Calculated properties

crystal, space group, functional, result
Pd2YSr (20-1), P21/m, r²SCAN+rVV10, surface energy per unit area 0.96 J/m^2
CaSn7S8C8N8F8, Cm, r²SCAN+rVV10, elastic shear modulus 9 GPa; Young's modulus 24 GPa